Simulation summary

Compound & Symmetry & Case & Functional & Electronic part of the relative permittivity after widening the bandgap to that of HSE06 & Static dielectric constant ε0 with a scissor correction to the HSE06 gap \\
\hline
BeP2 & Pna2_1 & carriers: electrons & PBEsol, with the gap widened to HSE06's & 8.1 & 8.4 \\
Th3P4-type Th3As4 & - & carriers: electrons & PBEsol, with the gap widened to HSE06's & 22.7 & 36.9 \\